{"compound": "ordered Ge0.25Si0.75C", "space_group": "P3m1, trigonal", "method": "PBEsol", "calculated band gap [eV]": 1.87}
{"compound": "HfCo2Si2", "space_group": "I4/mmm, tetragonal", "method": "PW91", "calculated band gap [eV]": 0.00}
{"compound": "Pt2NbSe3S3", "system": "two-dimensional structure", "method": "PBE+D3(BJ)", "remark": "doubtful", "work function [eV]": 5.42}
{"compound": "LaVTaO6", "space_group": "P312", "method": "PBE", "volume [Å³ per atom]": 13.6}